Calculated properties

Formula; Symmetry; Theory; PDOS(E_F) of silver 4d orbitals per eV per atom of Ag; PDOS(E_F) of osmium 5d orbitals per eV per atom of Os; PDOS(E_F) of oxygen 2p orbitals per eV per atom of O; PDOS(E_F) of chlorine 3p orbitals per eV per atom of Cl
OsAgOCl4; No. 2; r²SCAN+rVV10; 0.44; 1.40; 0.22; 0.34